{"compound": "alpha-Al2O3", "space_group": "R-3c, No. 167", "system": "C–Y defect pair (CAl–YAl), lowest-energy structure taken separately for each charge", "method": "DFT-r2SCAN", "remark": "not checked against measurements", "relaxation volume of the defect with charge -1, electron chemical potential at the VBM [Å3]": 15.4, "relaxation volume (charge state -1, electron reservoir at the CBM) [Å3]": 7.5, "∂E^f/∂ε_biax, (001) plane, tensile ε > 0, q = -1, E_F = VBM [meV/%]": -389, "strain derivative of the defect formation energy for uniaxial stress along [100] (tensile strain positive), charge state -1, E_F at the VBM, minimum over defect orientations [meV/%]": -185, "maximum strain derivative of the defect formation energy over orientations, uniaxial tension along [100], charge state -1, Fermi level at the VBM [meV/%]": -79}
{"compound": "argutite (GeO2)", "system": "K in an interstitial position (K_i), in the most stable geometry along its diffusion pathway", "method": "DFT-r2SCAN", "remark": "not checked against measurements", "relaxation volume of the defect with charge +1, electron chemical potential at the VBM [Å3]": 26.4, "relaxation volume (charge state +1, electron reservoir at the CBM) [Å3]": 34.7}
{"compound": "monoclinic HfO2", "space_group": "P21/c", "system": "Nb on Hf's site next to Sr on Hf's site, in its lowest form at each charge", "method": "DD-r2SCAN", "remark": "the pair may not be bound; not checked against measurements", "relaxation volume of the defect with charge -3, electron chemical potential at the VBM [Å3]": 19.4, "relaxation volume (charge state -3, electron reservoir at the CBM) [Å3]": 15.7}
{"compound": "diamond cubic Si", "space_group": "Fd-3m", "system": "S on Si's site next to interstitial N, in its lowest form at each charge", "method": "DFT-r2SCAN", "relaxation volume of the defect with charge +1, electron chemical potential at the VBM [Å3]": 10.7, "relaxation volume (charge state +1, electron reservoir at the CBM) [Å3]": 7.9, "min. slope of formation energy vs. (001) biaxial tensile strain across orientational variants of the defect, q = +1, E_F = VBM [meV/%]": -122, "largest (most positive) strain derivative of the formation energy among defect orientations, (001) biaxial tension, charge state +1, Fermi level at the valence band maximum [meV/%]": -3, "strain derivative of the defect formation energy for uniaxial stress along [110] (tensile strain positive), charge state +1, E_F at the VBM, minimum over defect orientations [meV/%]": -130, "maximum strain derivative of the defect formation energy over orientations, uniaxial tension along [110], charge state +1, Fermi level at the VBM [meV/%]": 30}
{"compound": "GaAs", "system": "Si–vacancy defect pair (SiAs–VAs), lowest-energy structure taken separately for each charge", "method": "DD-r2SCAN", "V_rel (q = 0) [Å3]": -9.4, "min. slope of formation energy vs. (001) biaxial tensile strain across orientational variants of the defect, charge 0 [meV/%]": 17, "max. slope of formation energy vs. (001) biaxial tensile strain across orientational variants of the defect, charge 0 [meV/%]": 96, "strain derivative of the defect formation energy for uniaxial stress along [110] (tensile strain positive), charge state 0, minimum over defect orientations [meV/%]": -9, "dE_f/dε for uniaxial stress ∥ [110] (ε > 0 in tension, q = 0, max. over orientations) [meV/%]": 103}